DFT results

Li12Si3B2 in R-3m
functional: DFT-PBE
magnetization M: 0.00 Bohr magnetons per atom

RbLa(CO3)2 in R-3m
functional: DFT (r2SCAN)
magnetization M: 0.00 Bohr magnetons per atom

LaRuC2 in Cmcm
functional: DFT (r2SCAN)
magnetization M: 0.00 Bohr magnetons per atom

BaAuSeF in Cmme
functional: hybrid DFT (HSE06)
magnetization M: 0.00 Bohr magnetons per atom